BeCdTe₂ (P4̄m2) | r2SCAN+rVV10 with independent particles and HSE06's gap, at long wavelengths | zero-frequency birefringence at the independent-particle level: 0.071 | independent-particle refractive index in the long-wavelength limit: 2.67
Bi₃Ba (Pm3̄m) | r2SCAN+rVV10 | modulus of elasticity in shear: 18 GPa | Young's modulus of elasticity: 48 GPa
IrNi₃Y₂ (101̄7) surface (R3̄m), spin-restricted | PBEsol | E_vac − E_F: 3.55 eV
Bi₂Ge₂Se₅ (P3̄m1) | r2SCAN+rVV10 | modulus of elasticity in shear: 26 GPa | Young's modulus of elasticity: 65 GPa
RuCaO₄ (P2/c) | HSE06 | calculated E_g^dir: 1.90 eV | calculated SOC-corrected band gap: 1.90 eV
NaCuZrS3 (Pnma) | DD-RSH-CAM with spin-orbit coupling | calculated energy by which the lowest direct gap exceeds the band gap with the DD-RSH-CAM functional: 0.00 eV
cassiterite (SnO₂) | r2SCANh | calculated E_g^dir: 2.79 eV | calculated SOC-corrected band gap: 2.80 eV | volumetric mass density: 6.98 g/cm3 | decomposition energy (negative if stable): -522 meV per atom [experiment: band gap 3.6 eV (rutile, direct, low temperature), band gap 3.54 eV (rutile, 298 K, direct), density 7 g/cm³ (288 to 298 K)]
Hg3In4S (Cmmm), (100) surface | r2SCAN+rVV10 | E_vac − E_F: 3.98 eV
Zr5S2 (C2/c) | r2SCAN | B_0: 125 GPa
Ca12MgAg5 (Immm) | r2SCAN | net magnetization: 0.00 μ_B/atom
zircon-type TiSiO₄ | r2SCAN | net magnetization: 0.00 μ_B/atom
TmNaCs₂Cl₆ (Fm3̄m) | r2SCAN (remark: 4f moments left out) | net magnetization: 0.00 μ_B/atom
BiSiTe₃ (P3̄1m) | vdW-DF-cx | volume: 32.5 A^3/atom
famatinite-type Ga₃InP₄ | r2SCAN | B_0: 82 GPa
AuBaO₂ (C2/m), temperature: 300, mass of: O, mass: 64.0 | Boltzmann equation in r2SCAN, with O's mass set to 64 | directionally averaged κ_L at 300 K from the r2SCAN phonon BTE with one element's mass altered: 2.43 W/(m·K) | largest principal value of the r2SCAN BTE lattice thermal conductivity tensor at 300 K with the mass of one element artificially altered: 3.55 W/(m·K) | r2SCAN BTE phonon thermal conductivity κ_ph in the direction of poorest heat conduction at 300 K, with one element assigned a different mass: 1.79 W/(m·K) | ratio of κ_ph along the most conductive direction to that along the least conductive at 300 K with one element assigned a different mass (Boltzmann transport, r²SCAN meta-GGA): 1.99 | κ_lat (avg., isotopically pure, 300 K, r2SCAN-BTE, mass of one element modified): 2.44 W/(m·K) | average frequency-normalised phonon broadening at 300 K from Boltzmann transport in r2SCAN with a modified mass for one element: 3.04 %
PtK₂O₂ (Immm) | Boltzmann equation in r2SCAN+rVV10 | fractional contribution of intermode tunnelling to κ_ph at T = 300 K from the phonon Boltzmann equation in r2SCAN: 0.87 % | ratio of maximum to minimum directional lattice thermal conductivity at 300 K from the Boltzmann transport equation with the r2SCAN functional: 8.22 | κ_lat along the lowest-conductivity axis (T = 300 K, BTE, r²SCAN): 4.18 W/(m·K) | average frequency-normalised phonon linewidth at 300 K (Boltzmann transport, r2SCAN): 1.53 % | κ_l,avg (300 K, phonon BTE, r2SCAN): 14.60 W/(m·K)
InOF (Fddd), temperature: 300 | HSE06 | HSE06 BTE lattice thermal conductivity κ_L in the best-conducting direction at 300 K: 4.07 W/(m·K) | isotropic average of κ_l at 300 K in the absence of isotopic disorder (HSE06 Boltzmann transport calculation): 3.45 W/(m·K) | fraction of the scattering of heat-carrying phonons arising from four-phonon (4ph) processes in an HSE06 Boltzmann transport calculation at 300 K: 21.0 % | Λ at κ_cum/κ_L = 0.5 (HSE06 phonon BTE, 300 K): 4.9 nm | lattice contribution to the a-axis thermal conductivity at 300 K (HSE06 + BTE): 3.30 W/(m·K) | lattice thermal conductivity along the b axis at 300 K from the Boltzmann transport equation with HSE06: 4.07 W/(m·K)
Ca8Fe5Al3O20 (Pm) | r2SCAN+U | formation energy from the elements: -2.80 eV atom⁻¹
NiCo₃ (Pm3̄m) | r2SCAN | modulus of elasticity in shear: 86 GPa | Young's modulus of elasticity: 228 GPa
AlCaSiO₄F (1 0 0) surface (C2/c) | r2SCAN | ionisation energy: 6.83 eV
Mg₅Te₄S (I4̄), temperature: 900, bands: hse06, carriers: electrons, doping: 19 | perturbation theory (r2SCAN) | high-frequency dielectric constant used as input to AMSET: 4.8
TaSc₄N₅ (Immm) | r2SCAN | modulus of elasticity in shear: 184 GPa | Young's modulus of elasticity: 440 GPa
CuCsO₂ (Cmcm) | r2SCAN | average sound velocity v_m: 1.67 km/s | maximum speed of sound in any direction: 6.04 km/s | slowest speed of sound in any crystal direction: 1.21 km/s | longitudinal acoustic impedance of the polycrystalline aggregate: 15.0 MRayl | Cahill's glass limit of the phonon thermal conductivity at 300 K: 0.47 W/(m·K)
AlY₂Ge₃ (Pnma) | isotropic Eliashberg theory in r2SCAN | superconducting critical temperature T_c (isotropic Migdal–Eliashberg, r2SCAN, with any spin–orbit coupling correction): 3.6 K
Pt₃NiSi₄ (P2₁/m) | r2SCAN | coherence length ξ of the defect-free superconductor calculated with the r2SCAN functional: 5594 nm | defect-free London length λ_L with the r2SCAN functional: 52 nm | r2SCAN product λ⟨ω²⟩ of EPC constant and mean square phonon frequency: 171 meV² | ω_log (r2SCAN): 15.3 meV
NbWNi6 (P4/mmm) | r2SCAN | volume: 11.8 A^3/atom
AlN | r2SCAN with independent particles and HSE06's gap, where absorption reaches 1 per μm | optical absorption edge taken at α = 1 μm⁻¹: 5.69 eV
GaZnCu₂ (Fm3̄m) | r2SCAN | B_0: 133 GPa
W₂HfO₈ (C2/c) | r2SCAN | electron effective mass for density of states calculations: 4.60 m0 | hole density-of-states effective mass: 6.08 m0 | minimum interband spacing to the next-higher band over near-edge electron states: 0.00 eV | electron effective mass in the lightest direction: 1.96 m0 | maximum directional electron effective mass: 4.61 m0 | magnitude of the exchange splitting of the conduction band edge: 0.00 eV
VF₃ (R3̄c) | HSE06 | calculated bandgap: 2.88 eV
defect chalcopyrite Ga₂CdTe₄, temperature: 300 | PBEsol | phonon contribution to the thermal conductivity along c at 300 K (Peierls–Boltzmann equation, GGA-PBEsol): 3.06 W/(m·K)
PdLa (Cmcm) | linear response in r2SCAN | EPC constant λ (r2SCAN, SOC-corrected where applicable): 0.45